formula, symmetry, method, volume [Å³ per atom]
CoPtNi, P3m1, SevenNet-0 (machine-learned potential), 13